Relaxed structures from a DFT study of a Si vacancy near the interface of HfSiO4 on Si(001)

They can include metastable forms and reference structures, such as a clean host or a free molecule. Learned potentials proposed many of the starting structures, and made any amorphous part.

A periodic cell (H4Hf19O88Si122, charge -2), relaxed in r2SCAN:
233
Lattice="10.8885 0 0 0 10.8885 0 -1.2979 0.0441 32.6726" pbc="T T T"
O 1.167 3.898 0.081
O 3.533 6.761 0.08
O 9.191 1.382 0.164
Si 0.213 5.181 0.495
Si 4.772 5.727 0.484
Si 5.576 10.208 0.491
Si 10.291 0.3 0.732
Si 8.056 2.457 0.671
Si 7.38 8.616 0.668
Si 2.231 2.842 0.789
Si 2.509 7.873 0.773
Si 6.417 1.204 1.812
Si 9.284 4.142 1.766
Si 6.399 6.838 1.834
Si 3.789 9.489 1.894
Si 3.79 4.098 1.959
Si 9.116 9.539 1.951
Si 0.992 1.363 2.078
Si 1.063 6.666 2.117
Si 7.838 5.447 3.121
Si 5.121 2.629 3.227
Si 10.528 2.796 3.33
Si 5.067 8.107 3.329
Si 10.519 8.14 3.261
Si 2.414 10.842 3.282
Si 7.753 10.874 3.358
Si 2.448 5.345 3.466
Si 6.513 4.046 4.538
Si 9.157 1.389 4.637
Si 9.146 6.782 4.586
Si 1.033 9.488 4.628
Si 3.733 1.32 4.68
Si 3.774 6.774 4.739
Si 6.37 9.504 4.732
Si 1.035 3.983 4.789
Si 10.56 0.024 5.953
Si 7.815 2.731 6.001
Si 5.17 5.376 5.99
Si 10.534 5.448 5.978
Si 7.814 8.138 5.983
Si 2.399 8.155 6.03
Si 2.352 2.545 6.163
Si 4.966 10.833 6.152
Si 3.779 4.024 7.349
Si 9.2 4.098 7.349
Si 1.002 6.811 7.324
Si 9.22 9.514 7.278
Si 6.44 1.36 7.354
Si 6.508 6.768 7.364
Si 1.003 1.099 7.593
Si 3.522 9.496 7.62
Si 7.883 0.016 8.642
Si 2.435 5.471 8.642
Si -0.302 2.74 8.68
Si 7.925 5.496 8.741
Si 5.147 8.163 8.694
Si -0.13 8.377 8.656
Si 5.096 2.682 8.758
Si 1.608 10.098 9.346
Si 3.657 1.24 9.969
Si 9.215 1.395 10.027
Si 1.12 4.107 10.02
Si 6.514 4.098 10.05
Si 9.358 6.957 9.982
Si 6.537 9.565 10.031
Si 3.79 6.814 10.05
Si -0.082 0.052 11.111
Si 2.466 8.4 11.181
Si 5.197 0.111 11.35
Si -0.201 5.559 11.329
Si 7.874 2.742 11.41
Si 2.57 2.794 11.354
Si 5.182 5.494 11.4
Si 7.958 8.241 11.378
Si 1.141 1.422 12.569
Si 9.297 4.172 12.619
Si 9.393 9.644 12.639
Si 6.555 6.878 12.722
Si 1.16 6.964 12.67
Si 3.881 9.587 12.657
Si 6.527 1.388 12.821
Si 3.868 4.156 12.806
Si 2.485 0.078 13.941
Si -0.177 2.801 13.879
Si 7.9 5.443 14.006
Si 7.962 0.018 14.114
Si 2.514 5.583 14.107
Si -0.254 8.244 14.081
Si 5.224 8.3 14.093
Si 5.193 2.781 14.22
Si 9.377 1.501 15.257
Si 1.114 4.114 15.344
Si 9.148 6.886 15.367
Si 1.204 9.624 15.368
Si 3.699 1.409 15.472
Si 6.646 4.119 15.543
Si 3.911 6.923 15.499
Si 6.6 9.551 15.622
Si -0.455 5.348 16.517
Si -0.068 0.261 16.582
Si 8.404 3.015 16.75
Si 5.676 5.931 16.674
Si 2.062 2.517 16.841
Si 7.378 7.598 16.836
Si 2.79 8.566 16.772
Si 4.951 10.829 16.784
O 9.414 4.25 17.207
O 0.94 1.355 17.392
O 3.908 9.671 17.523
O 0.349 6.212 17.647
H 10.04 10.404 17.602
O 5.394 0.858 18.09
O 8.251 2.107 18.081
H 5.312 5.593 18.075
O 2.422 3.05 18.34
O 2.128 8.237 18.255
O 7.674 7.568 18.471
Hf 0.611 7.204 19.261
O 3.171 0.673 19.591
Si 4.804 1.029 19.576
O -0.301 0.486 19.82
O 9.937 8.589 19.756
Hf 3.224 9.435 19.807
Hf 8.853 1.764 19.924
Hf 1.528 2.114 19.888
O 9.832 5.916 19.989
O -0.107 3.283 20.116
O 4.172 7.757 20.102
O 5.105 2.468 20.227
O 7.528 0.42 20.283
O 4.337 5.068 20.254
O 1.953 6.284 20.304
Hf 8.262 7.317 20.325
O 1.3 9.269 20.294
O 8.337 3.672 20.447
O 5.217 10.561 20.444
Si -0.204 9.876 20.479
Si 9.735 4.418 20.695
Si 3.519 6.393 20.728
Si 4.234 3.632 20.993
O 2.698 3.17 21.053
O 7.607 9.011 21.245
Si 6.635 10.389 21.41
O 7.054 6.247 21.643
O 1.385 0.97 21.869
O 3.18 9.781 22.035
O -0.606 9.92 22.043
O 9.342 1.683 22.103
O 9.985 4.756 22.273
O 3.611 6.59 22.313
O 9.296 7.382 22.343
O 4.889 3.896 22.495
O 6.92 0.585 22.635
O 5.746 9.264 22.585
Si 2.664 0.313 22.687
O 3.829 1.374 22.917
Si 8.024 1.685 23.11
Si 9.662 6.05 23.205
Hf 7.344 8.022 23.164
Hf -0.178 0.413 23.289
Hf 6.544 5.065 23.305
Hf 4.122 8.227 23.295
O 7.326 3.121 23.361
O 5.737 6.982 23.876
O 8.251 5.894 24.036
O 2.08 7.996 24.02
O 1.853 10.906 24.081
Hf 4.577 2.694 24.195
O 0.036 6.194 24.181
O 8.9 1.005 24.345
O 7.849 9.141 24.649
Si 1.334 6.828 24.883
O -0.235 10.037 24.941
O 5.669 1.302 25.013
O 5.621 4.394 25.173
O 2.415 5.665 25.236
O 3.976 9.213 25.159
O 3.007 3.122 25.323
Hf 1.742 9.445 25.711
Hf 8.864 10.324 25.788
Si 2.512 4.381 26.221
O 0.945 7.698 26.192
Si 5.898 1.089 26.577
Si 4.513 9.258 26.695
O 7.435 0.676 26.918
O -1.066 1.161 26.972
O 1.058 4.248 26.954
O 5.632 8.146 27.068
O 5.051 10.721 27.085
Hf 5.691 4.413 27.221
O 1.199 10.637 27.203
O 5.597 2.483 27.302
O 8.975 9.166 27.401
O 3.574 4.597 27.457
O 3.141 9.092 27.517
Si 0.196 0.752 27.843
O 7.61 4.686 27.756
O 1.109 1.992 28.434
Si 5.785 7.631 28.626
Hf 8.394 1.067 28.69
O 5.175 6.123 28.661
Hf 0.583 4.074 28.805
O 9.551 3.172 28.908
Si 8.471 8.864 28.901
Si 8.626 4.562 29.012
O 7.375 7.655 28.982
O 3.506 0.819 29.099
O -0.945 5.574 29.081
O -0.602 0.255 29.197
O 7.823 10.234 29.463
Si 2.281 1.671 29.623
O 5.231 3.784 29.565
O 4.895 8.55 29.59
Hf 3.664 5.019 29.741
O 1.599 5.693 29.661
Hf 3.33 9.751 29.709
O 7.146 2.043 29.78
O -1.102 8.472 29.832
O 2.39 3.287 29.921
O 1.596 8.759 29.957
O 7.701 4.51 30.351
Si 6.524 3.359 30.454
Hf 0.156 6.985 30.455
O 1.535 0.654 30.65
Hf 0.161 10.072 30.793
O 3.937 5.349 31.625
O 3.812 10.218 31.593
O -0.975 6.057 31.751
O 6.081 3.137 31.98
H 6.516 8.267 31.969
O 0.367 8.387 32.093
O -1.115 10.737 32.069
H 1.649 2.194 32.369

A periodic cell (H4Hf19O88Si122, charge -2), relaxed in r2SCAN:
233
Lattice="10.8885 0 0 0 10.8885 0 -1.2979 0.0441 32.6726" pbc="T T T"
O 1.26 4.01 0.108
O 3.614 6.871 0.066
O 9.29 1.486 0.158
Si 0.288 5.28 0.519
Si 4.848 5.832 0.472
Si 5.677 10.304 0.494
Si 10.394 0.408 0.723
Si 8.143 2.549 0.664
Si 7.486 8.715 0.687
Si 2.338 2.972 0.817
Si 2.587 7.984 0.757
Si 6.541 1.297 1.831
Si 9.359 4.232 1.768
Si 6.481 6.93 1.826
Si 3.88 9.592 1.884
Si 9.251 9.639 1.943
Si 3.879 4.252 1.992
Si 1.095 1.471 2.074
Si 1.145 6.806 2.111
Si 7.925 5.549 3.122
Si 5.226 2.745 3.199
Si 2.512 0.059 3.281
Si 10.627 2.903 3.326
Si 5.164 8.217 3.324
Si 10.624 8.259 3.305
Si 7.942 0.097 3.361
Si 2.549 5.557 3.481
Si 6.602 4.145 4.528
Si 3.845 1.443 4.634
Si 9.233 6.879 4.601
Si 9.341 1.478 4.71
Si 1.116 4.176 4.718
Si 1.151 9.613 4.681
Si 6.555 9.59 4.658
Si 3.857 6.98 4.821
Si 5.193 0.06 6.001
Si 2.453 2.772 6.018
Si 7.922 2.825 5.978
Si 5.251 5.491 5.967
Si 10.616 5.562 6.004
Si 7.92 8.227 6.01
Si -0.107 0.138 6.104
Si 2.508 8.399 6.19
Si 6.55 1.45 7.307
Si 3.866 4.128 7.301
Si 9.328 9.601 7.332
Si 9.261 4.168 7.352
Si 6.569 6.835 7.366
Si 1.092 6.922 7.371
Si 1.338 1.427 7.602
Si 3.869 9.844 7.626
Si 7.887 0.031 8.645
Si 2.451 5.476 8.64
Si 5.005 2.588 8.666
Si -0.279 2.767 8.675
Si 7.861 5.438 8.744
Si 5.177 8.196 8.698
Si -0.22 8.284 8.757
Si 3.297 0.849 9.354
Si 9.231 1.365 10.023
Si 6.413 3.997 10.003
Si 1.09 4.118 10.018
Si 3.763 6.83 10.041
Si 9.258 6.856 10.032
Si 6.555 9.537 10.046
Si 1.239 9.696 9.99
Si 2.454 2.546 11.115
Si 4.972 10.892 11.137
Si -0.321 10.826 11.342
Si 7.791 2.659 11.374
Si 5.1 5.41 11.364
Si -0.28 5.473 11.361
Si 2.356 8.164 11.399
Si 7.876 8.155 11.417
Si 1.066 1.35 12.568
Si 9.201 4.079 12.617
Si 6.346 1.276 12.693
Si 3.752 3.969 12.66
Si 6.458 6.779 12.725
Si 3.813 9.521 12.652
Si 1.045 6.777 12.801
Si 9.206 9.531 12.778
Si -0.27 2.715 13.878
Si 2.415 10.895 13.938
Si 7.826 5.366 14.009
Si 5.097 2.688 14.148
Si 2.439 5.373 14.1
Si -0.348 8.144 14.145
Si 5.129 8.208 14.092
Si 7.753 10.827 14.12
Si 9.25 1.399 15.221
Si 1.017 3.996 15.367
Si 9.056 6.791 15.409
Si 1.129 9.544 15.364
Si 3.624 1.338 15.461
Si 6.553 4.021 15.507
Si 3.818 6.802 15.474
Si 6.474 9.455 15.647
Si -0.535 5.254 16.54
Si -0.177 0.166 16.555
Si 8.315 2.92 16.734
Si 5.587 5.827 16.661
Si 1.966 2.408 16.836
Si 2.705 8.472 16.763
Si 4.855 10.753 16.787
Si 7.279 7.504 16.857
O 9.323 4.152 17.205
O 0.833 1.257 17.35
O 3.807 9.596 17.523
H 9.942 10.312 17.587
O 0.279 6.104 17.674
O 5.316 0.781 18.087
O 8.173 2.023 18.075
H 5.21 5.469 18.053
O 2.052 8.147 18.249
O 2.337 2.94 18.334
O 7.588 7.498 18.489
Hf 0.556 7.123 19.271
O 3.122 0.614 19.61
Si 4.754 0.972 19.582
O -0.336 0.431 19.819
O 9.894 8.532 19.754
Hf 3.167 9.377 19.794
Hf 8.814 1.709 19.911
Hf 1.484 2.065 19.926
O 9.773 5.86 20.006
O -0.148 3.237 20.132
O 4.124 7.705 20.084
O 5.062 2.417 20.219
O 7.498 0.367 20.286
O 4.3 5.022 20.255
O 1.909 6.226 20.322
Hf 8.213 7.272 20.334
O 1.258 9.207 20.299
O 8.292 3.611 20.451
Si -0.246 9.818 20.477
O 5.185 10.516 20.453
Si 9.684 4.363 20.714
Si 3.48 6.347 20.731
Si 4.206 3.586 20.996
O 2.668 3.13 21.064
O 7.576 8.969 21.258
Si 6.602 10.349 21.419
O 7.022 6.206 21.653
O 1.362 0.925 21.875
O 3.154 9.738 22.033
O -0.636 9.873 22.045
O 9.32 1.635 22.093
O 9.938 4.711 22.29
O 3.592 6.557 22.313
O 9.268 7.344 22.349
O 4.87 3.853 22.493
O 6.894 0.556 22.636
O 5.722 9.234 22.601
Si 2.646 0.268 22.691
O 3.807 1.333 22.93
Si 8.004 1.653 23.102
Si 9.638 6.016 23.215
Hf 7.325 7.991 23.183
Hf -0.201 0.369 23.286
Hf 6.528 5.027 23.313
Hf 4.1 8.192 23.302
O 7.318 3.094 23.352
O 5.715 6.953 23.886
O 2.058 7.985 24.014
O 8.229 5.869 24.052
O 1.833 10.871 24.084
Hf 4.556 2.665 24.196
O 0.024 6.169 24.178
O 8.882 0.979 24.34
O 7.836 9.118 24.662
Si 1.322 6.811 24.877
O -0.251 10.008 24.946
O 5.676 1.303 25.021
O 5.614 4.37 25.171
O 2.425 5.66 25.21
O 3.963 9.192 25.165
O 3.003 3.114 25.337
Hf 1.74 9.428 25.719
Hf 8.854 10.313 25.79
Si 2.529 4.394 26.217
O 0.947 7.675 26.196
Si 5.909 1.093 26.586
Si 4.514 9.261 26.696
O 7.444 0.674 26.929
O -1.055 1.187 26.953
O 1.075 4.289 26.955
O 5.653 8.168 27.069
O 5.05 10.728 27.079
Hf 5.711 4.419 27.219
O 1.224 10.679 27.169
O 5.622 2.489 27.312
O 3.599 4.624 27.444
O 9 9.175 27.408
O 3.149 9.099 27.529
O 7.634 4.716 27.742
Si 0.222 0.794 27.813
O 1.136 2.031 28.415
Si 5.818 7.658 28.627
Hf 8.424 1.101 28.683
O 5.202 6.152 28.658
Hf 0.61 4.118 28.806
O 9.581 3.214 28.894
Si 8.503 8.893 28.913
Si 8.657 4.606 28.996
O 7.406 7.684 28.991
O 3.534 0.861 29.079
O -0.913 5.617 29.081
O -0.563 0.296 29.175
O 7.864 10.269 29.47
Si 2.312 1.717 29.603
O 5.26 3.815 29.56
O 4.936 8.582 29.593
Hf 3.696 5.064 29.737
O 1.634 5.74 29.661
Hf 3.39 9.804 29.722
O 7.184 2.084 29.778
O -1.06 8.517 29.834
O 2.42 3.332 29.902
O 1.656 8.821 29.96
O 7.732 4.559 30.335
Si 6.561 3.404 30.445
Hf 0.204 7.043 30.457
O 1.578 0.721 30.655
Hf 0.212 10.136 30.775
O 3.984 5.416 31.614
O 3.907 10.307 31.594
O -0.927 6.136 31.761
O 6.135 3.2 31.977
H 6.612 8.364 31.984
O 0.422 8.468 32.082
O -1.033 10.841 32.053
H 1.792 2.35 32.4

A periodic cell (H4Hf19O88Si122, charge -2), relaxed in r2SCAN:
233
Lattice="10.8885 0 0 0 10.8885 0 -1.2979 0.0441 32.6726" pbc="T T T"
O 9.286 1.392 0.137
O 1.26 3.895 0.063
O 3.609 6.784 0.059
Si 0.296 5.165 0.5
Si 4.841 5.744 0.466
Si 5.669 10.226 0.488
Si 10.388 0.318 0.718
Si 8.153 2.46 0.665
Si 7.465 8.624 0.651
Si 2.321 2.84 0.777
Si 2.574 7.88 0.761
Si 6.555 1.204 1.828
Si 9.38 4.124 1.791
Si 6.484 6.837 1.806
Si 3.882 4.111 1.934
Si 3.861 9.508 1.862
Si 9.235 9.528 1.905
Si 1.077 1.379 2.078
Si 1.15 6.649 2.115
Si 7.925 5.453 3.113
Si 5.242 2.659 3.179
Si 10.595 8.122 3.241
Si 5.151 8.122 3.284
Si 2.498 10.854 3.269
Si 10.633 2.79 3.372
Si 7.959 10.885 3.354
Si 2.534 5.327 3.47
Si 6.621 4.051 4.534
Si 3.845 1.381 4.599
Si 9.232 6.765 4.598
Si 1.087 9.488 4.59
Si 6.542 9.5 4.622
Si 9.369 1.345 4.749
Si 3.854 6.793 4.705
Si 1.151 3.95 4.838
Si 5.169 10.883 5.942
Si 7.945 2.731 5.993
Si 5.25 5.414 5.953
Si 10.618 5.426 6
Si 7.892 8.147 5.972
Si 2.457 8.186 5.975
Si -0.029 0.019 6.135
Si 2.478 2.474 6.204
Si 6.505 1.4 7.303
Si 3.828 4.087 7.28
Si 6.501 6.841 7.348
Si 1.053 6.855 7.322
Si 9.27 9.561 7.258
Si 3.58 9.783 7.291
Si 9.333 4.024 7.4
Si 1.8 0.701 7.984
Si 7.89 0.038 8.624
Si 2.43 5.468 8.624
Si 5.032 8.31 8.625
Si -0.097 2.562 8.709
Si 5.151 2.77 8.677
Si 7.9 5.459 8.708
Si -0.305 8.237 8.67
Si 3.582 1.433 9.797
Si 1.044 9.786 9.815
Si 9.19 1.429 10.02
Si 1.057 4.149 10.02
Si 6.475 4.141 10.046
Si 3.714 6.898 9.992
Si 9.214 6.898 10.023
Si 6.468 9.616 9.985
Si 5.03 0.135 11.231
Si -0.361 0.031 11.33
Si 2.477 2.83 11.338
Si -0.297 5.55 11.348
Si 2.332 8.331 11.272
Si 7.801 2.753 11.397
Si 5.089 5.543 11.361
Si 7.823 8.25 11.375
Si 1.062 1.427 12.575
Si 9.21 4.164 12.637
Si 3.773 9.624 12.63
Si 1.029 6.926 12.735
Si 6.452 6.882 12.727
Si 6.38 1.404 12.758
Si 3.784 4.183 12.786
Si 9.177 9.612 12.76
Si -0.264 2.798 13.893
Si 2.395 0.091 13.956
Si 7.811 5.45 14.014
Si 7.769 0.036 14.141
Si 2.416 5.564 14.128
Si -0.374 8.236 14.13
Si 5.113 8.316 14.073
Si 5.101 2.804 14.203
Si 9.257 1.496 15.245
Si 1.022 4.104 15.366
Si 9.047 6.874 15.406
Si 1.104 9.628 15.374
Si 3.614 1.429 15.472
Si 6.558 4.12 15.55
Si 3.812 6.937 15.489
Si 6.466 9.55 15.642
Si -0.542 5.341 16.541
Si -0.181 0.26 16.574
Si 5.573 5.935 16.668
Si 8.319 3.01 16.764
Si 2.694 8.575 16.777
Si 4.848 10.841 16.792
Si 1.967 2.506 16.85
Si 7.277 7.596 16.855
O 9.331 4.239 17.229
O 0.831 1.354 17.364
O 3.798 9.691 17.529
H 9.938 10.406 17.604
O 0.278 6.203 17.659
O 5.319 0.857 18.094
O 8.183 2.095 18.092
H 5.182 5.6 18.061
O 2.052 8.228 18.26
O 2.346 3.017 18.351
O 7.588 7.574 18.486
Hf 0.559 7.188 19.277
O 3.123 0.669 19.619
Si 4.756 1.025 19.591
O -0.331 0.479 19.831
O 9.893 8.586 19.758
Hf 3.17 9.431 19.817
Hf 8.816 1.755 19.929
Hf 1.488 2.117 19.934
O 9.778 5.908 19.998
O -0.15 3.282 20.131
O 4.125 7.752 20.082
O 5.066 2.464 20.235
O 7.497 0.411 20.287
O 4.306 5.062 20.251
O 1.915 6.268 20.304
Hf 8.215 7.315 20.331
O 1.256 9.25 20.318
O 8.292 3.66 20.459
Si -0.246 9.867 20.489
O 5.184 10.559 20.45
Si 9.686 4.412 20.709
Si 3.483 6.388 20.72
Si 4.208 3.634 21.005
O 2.669 3.18 21.075
O 7.58 9.009 21.256
Si 6.603 10.385 21.418
O 7.027 6.245 21.646
O 1.365 0.968 21.889
O 3.154 9.776 22.037
O 9.318 1.677 22.105
O -0.641 9.918 22.054
O 9.945 4.753 22.284
O 3.589 6.588 22.303
O 9.271 7.383 22.347
O 4.873 3.897 22.499
O 6.898 0.58 22.64
O 5.72 9.263 22.591
Si 2.65 0.307 22.701
O 3.82 1.365 22.923
Si 8.004 1.677 23.116
Si 9.64 6.054 23.212
Hf 7.325 8.023 23.178
Hf -0.195 0.403 23.303
Hf 6.528 5.062 23.315
Hf 4.102 8.217 23.296
O 7.302 3.112 23.367
O 5.715 6.978 23.878
O 8.23 5.902 24.046
O 2.066 7.991 24.017
O 1.844 10.899 24.094
Hf 4.59 2.68 24.198
O 0.022 6.194 24.179
O 8.886 1 24.351
O 7.832 9.142 24.66
Si 1.327 6.818 24.881
O -0.244 10.026 24.945
O 5.687 1.294 25.018
O 5.625 4.392 25.174
O 2.415 5.656 25.216
O 3.974 9.198 25.158
O 3.024 3.116 25.324
Hf 1.752 9.429 25.722
Hf 8.862 10.32 25.798
Si 2.531 4.382 26.215
O 0.95 7.682 26.197
Si 5.913 1.082 26.584
Si 4.525 9.244 26.691
O 7.45 0.676 26.935
O -1.049 1.157 26.969
O 1.08 4.251 26.952
O 5.65 8.134 27.057
O 5.074 10.703 27.073
Hf 5.716 4.408 27.224
O 1.212 10.629 27.202
O 5.605 2.479 27.3
O 3.598 4.608 27.444
O 8.998 9.163 27.404
O 3.154 9.086 27.514
O 7.64 4.677 27.742
Si 0.217 0.755 27.837
O 1.142 1.991 28.415
Si 5.816 7.629 28.618
Hf 8.422 1.066 28.701
O 5.208 6.12 28.656
Hf 0.613 4.071 28.804
O 9.581 3.169 28.903
Si 8.504 8.86 28.908
Si 8.659 4.563 28.998
O 7.405 7.652 28.975
O 3.564 0.83 29.06
O -0.912 5.573 29.07
O -0.569 0.262 29.198
O 7.861 10.229 29.476
Si 2.333 1.669 29.587
O 5.265 3.782 29.565
O 4.931 8.555 29.577
Hf 3.696 5.021 29.733
O 1.631 5.686 29.662
Hf 3.38 9.774 29.721
O 7.176 2.048 29.783
O -1.059 8.468 29.825
O 2.428 3.282 29.901
O 1.661 8.75 29.967
O 7.734 4.521 30.337
Si 6.561 3.369 30.456
Hf 0.194 6.976 30.459
O 1.613 0.624 30.605
Hf 0.22 10.06 30.77
O 3.992 5.353 31.606
O 3.911 10.26 31.584
O -0.929 6.04 31.749
H 6.583 8.283 31.944
O 6.152 3.155 31.991
O 0.405 8.378 32.088
O -1.005 10.773 32.058
H 1.727 2.177 32.356

A periodic cell (H4Hf19O88Si122, charge -1, net moment 1 μB), relaxed in r2SCAN:
233
Lattice="10.8885 0 0 0 10.8885 0 -1.2979 0.0441 32.6726" pbc="T T T"
O 1.25 3.912 0.089
O 3.612 6.787 0.085
O 9.275 1.392 0.157
Si 0.287 5.186 0.5
Si 4.845 5.745 0.464
Si 5.664 10.228 0.482
Si 10.386 0.319 0.717
Si 8.143 2.468 0.666
Si 7.466 8.628 0.655
Si 2.316 2.849 0.778
Si 2.571 7.891 0.756
Si 6.541 1.208 1.831
Si 9.371 4.136 1.782
Si 6.48 6.844 1.81
Si 3.882 4.111 1.935
Si 3.858 9.514 1.865
Si 9.236 9.534 1.911
Si 1.074 1.383 2.077
Si 1.146 6.672 2.118
Si 7.919 5.459 3.108
Si 5.223 2.653 3.197
Si 5.143 8.132 3.285
Si 10.601 8.144 3.262
Si 2.494 10.86 3.271
Si 7.948 10.887 3.345
Si 10.625 2.8 3.354
Si 2.535 5.342 3.453
Si 6.608 4.056 4.524
Si 3.82 1.368 4.63
Si 9.226 6.777 4.587
Si 1.101 9.515 4.624
Si 6.532 9.506 4.623
Si 9.342 1.367 4.724
Si 3.85 6.801 4.705
Si 1.135 3.982 4.805
Si 5.247 5.412 5.945
Si 5.183 0.007 5.966
Si 7.928 2.736 5.982
Si 10.614 5.442 5.984
Si 7.884 8.143 5.963
Si 2.447 8.171 5.998
Si -0.105 0.024 6.125
Si 2.459 2.542 6.186
Si 6.519 1.406 7.317
Si 3.837 4.097 7.296
Si 1.046 6.84 7.332
Si 6.565 6.771 7.344
Si 3.814 9.549 7.306
Si 9.246 9.542 7.274
Si 9.319 4.04 7.366
Si 1.417 1.022 7.893
Si 7.884 0.027 8.634
Si 2.439 5.47 8.631
Si 5.165 2.773 8.681
Si 7.931 5.424 8.725
Si -0.32 8.212 8.668
Si 5.161 8.18 8.67
Si -0.186 2.649 8.751
Si 3.592 1.426 9.744
Si 1.03 9.772 9.754
Si 9.172 1.406 10.044
Si 1.082 4.16 10.041
Si 3.733 6.871 10.011
Si 9.219 6.881 10.035
Si 6.493 9.597 10.008
Si 6.485 4.133 10.056
Si 5.025 0.124 11.21
Si 2.348 8.343 11.243
Si -0.337 0.02 11.315
Si 2.497 2.804 11.322
Si 7.801 2.747 11.412
Si -0.288 5.544 11.36
Si 5.101 5.523 11.38
Si 7.844 8.237 11.394
Si 1.077 1.417 12.567
Si 9.219 4.156 12.645
Si 3.778 9.623 12.622
Si 1.047 6.928 12.721
Si 6.46 6.873 12.737
Si 6.378 1.386 12.75
Si 3.795 4.161 12.788
Si 9.201 9.602 12.76
Si -0.252 2.787 13.888
Si 2.404 0.084 13.953
Si 7.82 5.441 14.021
Si 7.776 0.024 14.13
Si 2.429 5.56 14.118
Si -0.355 8.225 14.127
Si 5.117 8.311 14.069
Si 5.11 2.787 14.205
Si 9.258 1.488 15.232
Si 1.03 4.101 15.357
Si 9.059 6.868 15.404
Si 1.115 9.618 15.368
Si 3.622 1.42 15.471
Si 3.819 6.933 15.486
Si 6.566 4.11 15.55
Si 6.474 9.543 15.635
Si -0.529 5.338 16.541
Si -0.181 0.247 16.556
Si 5.581 5.929 16.662
Si 1.97 2.498 16.844
Si 8.33 3.001 16.762
Si 2.701 8.571 16.782
Si 4.857 10.835 16.792
Si 7.286 7.59 16.853
O 9.342 4.232 17.216
O 0.83 1.347 17.324
O 3.811 9.683 17.516
H 9.941 10.394 17.59
O 0.292 6.199 17.653
O 5.327 0.852 18.09
O 8.197 2.082 18.083
H 5.185 5.594 18.054
O 2.34 3.005 18.344
O 2.051 8.233 18.256
O 7.596 7.573 18.477
Hf 0.564 7.185 19.28
O 3.129 0.669 19.612
Si 4.762 1.024 19.588
O -0.323 0.476 19.823
O 9.896 8.585 19.753
Hf 3.174 9.434 19.838
Hf 8.824 1.751 19.93
Hf 1.497 2.122 19.951
O 9.784 5.908 19.991
O -0.141 3.284 20.131
O 4.133 7.753 20.066
O 5.072 2.466 20.226
O 4.318 5.065 20.244
O 7.5 0.41 20.285
O 1.926 6.269 20.298
Hf 8.219 7.316 20.332
O 1.258 9.241 20.323
O 8.299 3.658 20.448
Si -0.243 9.865 20.488
O 5.188 10.561 20.451
Si 9.69 4.412 20.706
Si 3.495 6.391 20.713
Si 4.222 3.638 21.001
O 2.681 3.188 21.076
O 7.582 9.009 21.254
Si 6.607 10.386 21.419
O 7.032 6.245 21.643
O 1.372 0.969 21.884
O 3.159 9.777 22.036
O 9.323 1.677 22.1
O -0.638 9.921 22.052
O 9.946 4.755 22.28
O 3.6 6.598 22.295
O 9.277 7.384 22.338
O 4.884 3.899 22.495
O 6.902 0.584 22.639
O 5.724 9.264 22.593
Si 2.655 0.309 22.701
O 3.825 1.367 22.918
Si 8.01 1.68 23.114
Si 9.647 6.057 23.208
Hf 7.331 8.024 23.178
Hf -0.192 0.405 23.302
Hf 6.537 5.061 23.314
Hf 4.112 8.215 23.305
O 7.312 3.116 23.366
O 5.721 6.979 23.881
O 8.237 5.911 24.043
O 2.072 7.994 24.017
O 1.847 10.902 24.092
Hf 4.589 2.684 24.195
O 0.029 6.197 24.175
O 8.892 1.001 24.347
O 7.836 9.145 24.658
Si 1.333 6.821 24.879
O -0.239 10.028 24.946
O 5.682 1.298 25.019
O 5.629 4.393 25.172
O 2.423 5.66 25.217
O 3.97 9.201 25.169
O 3.026 3.119 25.326
Hf 1.748 9.434 25.719
Hf 8.863 10.323 25.795
Si 2.534 4.386 26.214
O 0.957 7.684 26.197
Si 5.914 1.088 26.584
Si 4.527 9.251 26.699
O 7.452 0.681 26.929
O -1.048 1.163 26.966
O 1.081 4.257 26.951
O 5.65 8.139 27.067
O 5.079 10.709 27.082
Hf 5.718 4.413 27.217
O 1.213 10.626 27.209
O 5.614 2.484 27.305
O 3.598 4.61 27.448
O 8.995 9.168 27.404
O 3.162 9.093 27.534
O 7.639 4.687 27.748
Si 0.217 0.759 27.834
O 1.143 1.995 28.414
Si 5.815 7.631 28.625
Hf 8.419 1.073 28.694
O 5.208 6.121 28.661
Hf 0.613 4.074 28.8
O 9.581 3.178 28.904
Si 8.498 8.868 28.906
Si 8.656 4.57 29.003
O 7.404 7.658 28.985
O 3.56 0.829 29.069
O -0.913 5.582 29.079
O -0.572 0.271 29.198
O 7.859 10.238 29.476
Si 2.33 1.673 29.589
O 5.261 3.782 29.574
O 4.929 8.551 29.594
Hf 3.697 5.023 29.726
O 1.629 5.691 29.665
Hf 3.375 9.768 29.706
O 7.18 2.05 29.793
O -1.063 8.477 29.825
O 2.425 3.286 29.904
O 1.65 8.752 29.965
O 7.733 4.525 30.344
Hf 0.188 6.982 30.443
Si 6.561 3.371 30.456
O 1.604 0.634 30.613
Hf 0.215 10.069 30.761
O 3.99 5.358 31.609
O 3.903 10.26 31.588
O -0.933 6.056 31.756
O 6.147 3.158 31.994
H 6.592 8.281 31.953
O 0.408 8.385 32.089
O -1.011 10.771 32.063
H 1.714 2.191 32.351
